DFT results

C1 Ge3 Sn2 (No. 156), (11-20) facet, 7.9 Å thick by MACE-MPA-0 (machine-learned potential) → surface energy σ 0.59 J/m2
ordered CdSe0.5S0.5 (No. 115) by DFT (PBEsol) → volume 26.5 Å3/atom